Computed values

crystal & case & method & remark & result \\
\hline
vitreous As2Se3 & reaction As-As + H2O → As-OH + H-As of one molecule with one As-As bond, averaged over 3 representative bonds & r2SCAN+rVV10 & barely checked against measurements; a learned potential made the glass; probably about 0.2 eV too low, to judge by coupled cluster on molecules; many such bonds gave no path; at some sites the attacked bond doesn't fully break; at some sites a higher saddle may lie on the way & transition-state energy (relative to the free gas and the empty glass) 1.85 eV; activation barrier (from the molecule's lowest state beside the bond) 2.31 eV \\
amorphous Al2O3 with 7.2 OH per 100 Å² of surface & reaction [C2H3O2]* + AlMe2(OiPr) → Me* + [C2H3O2]AlMe(OiPr)* (AlMe2(OiPr) = isopropoxodimethylaluminium) at a full inhibitor layer of acetic acid (bound by AcOH + OH* → C2H3O2* + H2O; 5.4 per nm²), simulation cell cross-section 1.11 nm² & optB88-vdW//r2SCAN+rVV10 & not checked against measurements; one patch of a glass that a learned potential made; the reference layer relaxed to a lower form; the slab has a lower form & transition-state energy (relative to the separated reactants) 0.86 eV; activation barrier (from the adsorbed state) 2.38 eV; reaction energy (from the separated reactants to the adsorbed products) 0.20 eV \\
clean Ru(0001) surface & reaction HfCp(NMe2)3 → C11H22HfN3* + H* (by C-H scission; HfCp(NMe2)3 = (cyclopentadienyl)tris(dimethylamido)hafnium) at a full inhibitor layer of ethanol (bound by EtOH → C2H5O* + ½ H2; 5.7 per nm²), simulation cell cross-section 1.57 nm² & rev-vdW-DF2//r2SCAN+rVV10 & not checked against measurements; an unconfirmed saddle; the inhibitors move aside, over an unknown barrier & transition-state energy (relative to the separated reactants) 1.29 eV; activation barrier (from the adsorbed state) 1.84 eV; shift of the transition-state energy by the inhibitor (inhibited less uninhibited surface, each at its best site) 3.62 eV \\
amorphous SiO2 with 4.1 OH per nm² & reaction O-H* + MoCp2H2 → O-MoH(C5H5)2* + H2 (MoCp2H2 = bis(cyclopentadienyl)dihydridomolybdenum) at a full inhibitor layer of bis(dimethylamino)dimethylsilane (bound by SiMe2(NMe2)2 + H* → SiC4H12N* + C2H7N; 2.1 per nm²), 1.45 nm² cell & ωB97M-V//r2SCAN+rVV10 & not checked against measurements; a spectator ligand has slipped on or left its metal; an unconfirmed saddle; one patch of a glass that a learned potential made; the slab has a lower form & transition-state energy (relative to the separated reactants) 2.28 eV; activation barrier (from the adsorbed state) 3.18 eV; shift of the transition-state energy by the inhibitor (inhibited less uninhibited surface, each at its best site) 2.08 eV \\
a-SiO2 with OH:Si = 1:6 (Si36O75H6 cell) & reaction Si-O + H2O → Si-OH + H-O of one molecule with one Si-O bond, minimum from a search over such bonds & rev-vdW-DF2 on r2SCAN+rVV10 geometries & barely checked against measurements; the glass is a bond-switching model; probably about 0.2 eV too low, to judge by coupled cluster on molecules & transition-state energy (relative to the free gas and the empty glass) 0.40 eV \\
amorphous Si2N2O with 1.7 NH2, 3.4 OH and 3.4 NH per nm² & reaction O-H* + HfCl4 → O-HfCl3* + HCl, 1.18 nm² cell & rev-vdW-DF2//r2SCAN+rVV10 & r2SCAN+rVV10 missed its lab check on barriers; its edge-sharing tetrahedra may be unusually reactive; one patch of a glass that a learned potential made; the saddle may be that of another motion; the slab has a lower form & transition-state energy (relative to the separated reactants) -0.74 eV \\
vitreous GeO2 & reaction Ge-O + HF → Ge-F + H-O of one molecule with one Ge-O bond, one site chosen for a low-lying TS, d(Ge–O) = 1.73 Å, ∠Ge–O–Ge = 130°, 4 O on the attacked Ge, 2 Ge on the leaving O & r2SCAN on r2SCAN+rVV10 geometries & barely checked against measurements; a learned potential made the glass; other bonds change too; probably about 0.2 eV too low, to judge by coupled cluster on molecules; the attacked bond doesn't fully break & transition-state energy (relative to the free gas and the empty glass) -0.10 eV; activation barrier (from the molecule's lowest state beside the bond) 0.41 eV \\
amorphous Si3N4 with surface densities of 4.3 NH2 and 4.3 NH per nm² & reaction [C7H5O2]* + MoCl5 → Cl* + [C7H5O2]MoCl4 at a full inhibitor layer of benzoic acid (bound by PhCOOH + NH2* → C7H5O2* + NH3; 4.3 per nm²), less one molecule per cell,, simulation cell cross-section 1.16 nm² & HSE06-D3(BJ)//r2SCAN+rVV10 & not checked against measurements; its edge-sharing tetrahedra may be unusually reactive; one patch of a glass that a learned potential made; the slab has a lower form & transition-state energy (relative to the separated reactants) 1.51 eV; reaction energy (from the separated reactants to the adsorbed products) -0.43 eV; reaction energy (from the separated reactants to the separated products) 0.29 eV \\
clean W(110) surface & reaction HfCl4 → HfCl3* + Cl* at a full inhibitor layer of CF3COOH (bound by CF3COOH → C2OF3* + O* + ½ H2; 3.4 per nm²), less one molecule per cell,, simulation cell cross-section 1.48 nm² & rev-vdW-DF2//r2SCAN+rVV10 & not checked against measurements; an unconfirmed saddle & transition-state energy (relative to the separated reactants) -1.48 eV; shift of the transition-state energy by the inhibitor (inhibited less uninhibited surface, each at its best site) 1.14 eV \\
bare Pt(111) & reaction Ru(tmm)(CO)3 → C7H5O3Ru* + H* (by C-H scission; Ru(tmm)(CO)3 = tricarbonyl(trimethylenemethane)ruthenium) at a full inhibitor layer of acetylacetone (enol) (bound by Hacac → C5H7O2* + ½ H2; 2.4 per nm²), 1.67 nm² cell & rev-vdW-DF2//r2SCAN+rVV10 & not checked against measurements & transition-state energy (relative to the separated reactants) 2.29 eV; activation barrier (from the adsorbed state) 2.86 eV; shift of the transition-state energy by the inhibitor (inhibited less uninhibited surface, each at its best site) 4.62 eV; reaction energy (from the separated reactants to the adsorbed products) 1.43 eV \\
clean Cu(111) surface & reaction Hf(NO3)4 → HfN4O12* (with its ring open) at a full inhibitor layer of aniline (bound by aniline → C6H6N* + ½ H2; 5.4 per nm²), less one molecule per cell,, simulation cell cross-section 1.48 nm² & r2SCAN+rVV10 & not checked against measurements; from a constrained structure, not a true saddle; the top may be a constrained point on the way into the layer & transition-state energy (relative to the separated reactants) 0.95 eV \\
Si44N62H26 supercell representing amorphous SiN:H with 20 at% H & reaction Si-H + H2 → Si-H + H2 of one molecule with one Si-H bond, attack at Si bearing 1 H and 3 N, leaving H attached to 1 Si, one 1.47 Å bond chosen as representative & r2SCAN+rVV10 & barely checked against measurements; the glass is a bond-switching model; other bonds change too; probably about 0.2 eV too low, to judge by coupled cluster on molecules & transition-state energy (relative to the free gas and the empty glass) 2.62 eV; activation barrier (from the molecule's lowest state beside the bond) 2.66 eV \\
amorphous HfO2 with 6.7 OH per nm² & reaction O-[C4H12NSi]* + Hf(NEtMe)4 → O-Hf(NEtMe)3* + [C4H12NSi]NEtMe (Hf(NEtMe)4 = tetrakis(ethylmethylamido)hafnium) at a full inhibitor layer of bis(dimethylamino)dimethylsilane (bound by SiMe2(NMe2)2 + H* → SiC4H12N* + C2H7N; 1.7 per nm²), less one molecule per cell,, 1.19 nm² cell & ωB97M-V//r2SCAN+rVV10 & not checked against measurements; from a constrained structure, not a true saddle; one patch of a glass that a learned potential made & transition-state energy (relative to the separated reactants) -0.36 eV \\
clean Mo(110) surface & reaction Ru(EtCp)2 → Ru(EtCp)* + EtCp* (Ru(EtCp)2 = bis(ethylcyclopentadienyl)ruthenium) at a full inhibitor layer of 3-hexyne (bound by hexyne → C6H9* + ½ H2; 3.3 per nm²), less one molecule per cell,, simulation cell cross-section 1.54 nm² & r2SCAN+rVV10 & not checked against measurements; from a constrained structure, not a true saddle; the inhibitors move aside, over an unknown barrier & transition-state energy (relative to the separated reactants) 0.95 eV; activation barrier (from the adsorbed state) 1.67 eV; shift of the transition-state energy by the inhibitor (inhibited less uninhibited surface, each at its best site) 3.43 eV \\
bare TiN(100) & reaction [C4H10N]* + MoO2Cl2 → Cl* + [C4H10N]MoO2Cl* at a full inhibitor layer of butylamine (bound by BuNH2 → C4H10N* + ½ H2; 5.6 per nm²), 1.78 nm² cell & rev-vdW-DF2//r2SCAN+rVV10 & not checked against measurements; from a constrained structure, not a true saddle; the top may be a constrained point on the way into the layer & transition-state energy (relative to the separated reactants) 0.04 eV \\
Cu2O(100) with 5.6 bridging OH/nm² (model of native copper oxide) & reaction Hf(NMe2)4 → Hf(NMe2)3* + NMe2* (Hf(NMe2)4 = tetrakis(dimethylamido)hafnium) at a full inhibitor layer of acetic acid (bound by AcOH + OH* → C2H3O2* + H2O; 5.6 per nm²), simulation cell cross-section 1.43 nm² & rev-vdW-DF2//r2SCAN+rVV10 & not checked against measurements; a surface atom is drawn up, over an unknown barrier; from a constrained structure, not a true saddle; its electronic state is in doubt & transition-state energy (relative to the separated reactants) 1.99 eV; activation barrier (from the adsorbed state) 2.23 eV \\
amorphous SiOCN with 11% H (modelled as Si40O40N18C10H14) & reaction Si-C + H2 → Si-H + H-C of one molecule with one Si-C bond, at one 1.93 Å bond picked as typical, with the attacked Si bonded to 1 O, 1 N and 2 C, and the leaving C to 4 Si at angles of 102°, 107° and 113° to the bond & PBE0-D3(BJ) on r2SCAN+rVV10 geometries & barely checked against measurements; the glass is a bond-switching model; other bonds change too; probably about 0.2 eV too low, to judge by coupled cluster on molecules & transition-state energy (relative to the free gas and the empty glass) 2.70 eV; activation barrier (from the molecule's lowest state beside the bond) 1.04 eV \\